First-principles data

We ran transition-state theory on ωB97M-V//r²SCAN+rVV10 on the reaction [CH3O3S]* + Ru(EtCp)2 → EtCp* + [CH3O3S]Ru(EtCp) (Ru(EtCp)2 = bis(ethylcyclopentadienyl)ruthenium) at a full inhibitor layer of methanesulfonic acid (bound by MeSO3H + OH* → CH3SO3* + H2O; 3.4 per nm²) on amorphous SiO2 with 4.1 OH per nm² (1.45 nm² cell, gas at 10 Pa) (remark: not checked against measurements; from a constrained structure, not a true saddle; one patch of a glass that a learned potential made; the constraint may raise the top; the slab has a lower form; with estimated vibrations) and found that its log10 of the rate constant of the reaction from the adsorbed state in s⁻¹ (250 °C) is -25.4.